First-principles data

r2SCAN+rVV10 run on polar Pca2_1 Hf0.5Zr0.5O2(001) slab between the O faces of two RuO2(100) electrodes shorted together, 8 cation planes thick, ordered alloy, rutile RuO2 strained to fit the film, abrupt single-domain model, polarization counted from cubic fluorite, with 1/2 O removed and 1/2 N added for each outermost cation at its top interface, polarized away from the top interface, at the interface that the polarization points away from (remark: not checked against measurements; an electrode reconstructed) finished: areal density of contacts between hafnium in the film and oxygen in the electrode = 6.3 per nm², shortest distance from a film hafnium atom to an electrode oxygen atom = 2.03 angstrom, mean contact distance between the film's hafnium and the electrode's oxygen atoms = 2.22 angstrom, areal density of contacts between zirconium in the film and oxygen in the electrode = 5.0 per nm², shortest distance from a film zirconium atom to an electrode oxygen atom = 2.04 angstrom, mean contact distance between the film's zirconium and the electrode's oxygen atoms = 2.16 angstrom